DFT results

wurtzite AlN [P63mc], Be on Al's site next to C on N's site | r2SCAN meta-GGA (remark: Be_Al–C_N(+4) may not be converged) | charge-state transition level (4+/0) referenced to the VBM 0.37 eV
Cu2MgSnTe4 [I-42m], Mg on Sn's site | r2SCAN+rVV10 with HSE06 band edges (remark: further charges may be stable) | acceptor ionization energy (0/−) 0.06 eV | charge-state transition level (0/−) under the CBM 0.87 eV | charge-state transition level (−/2−) referenced to the VBM 0.34 eV | charge-state transition level (−/2−) under the CBM 0.59 eV
Mg2ZnMoN4 (110) surface [I-42m], terminated by a half-occupied layer of Mg over N, from the bulk band edges | HSE06 hybrid DFT | electron affinity 3.4 eV
MgSiP2 (magnesium silicon diphosphide) [Pna21], substitutional Li impurity at the Mg site (LiMg) | r2SCAN with HSE06 band edges (remark: further charges may be stable) | acceptor ionization energy (0/−) 0.32 eV | charge-state transition level (0/−) under the CBM 2.23 eV
Zr2Pt2GaBi (101) surface [I-42d], terminated by a half-occupied layer of Pt over ZrBi | r2SCAN meta-GGA | surface energy σ 1.6 J/m²
monoclinic gallium sesquioxide, defect pair of a substitutional Ge impurity at the Ga site and a substitutional Hf impurity at the Ga site (GeGa–HfGa) | HSE06 hybrid DFT (remark: shallow levels aren't counted) | only stable charge state 2 e
beta-zinc diphosphide, substitutional Si impurity at the P site (SiP), 4e site (0.08, 0.74, 0.89) | HSE06 hybrid DFT | charge-state transition level (+/0) referenced to the VBM 0.32 eV | donor ionization energy (+/0) 1.11 eV | acceptor ionization energy (0/−) 0.91 eV | charge-state transition level (0/−) under the CBM 0.53 eV
beta-diiron trioxide | r2SCAN+U | ΔEf -1.7 eV/atom; vs measured: Fe2O3 (R-3c): formation enthalpy -824.2 kJ/mol